First-principles data

the gas-phase reaction C2H6 → C2H5 + H by ωB97M(2)//PBE0-D3(BJ) (remark: not checked against measurements) → Δ_rH(298 K) 424.7 kJ/mol